DFT results

crystal  symmetry  method  volume [Å³ per atom]
Al3Au7  C2/m, monoclinic  DFT-PBEsol  16.5
AgSnZr  P-62m, hexagonal  DFT (LDA)  19.7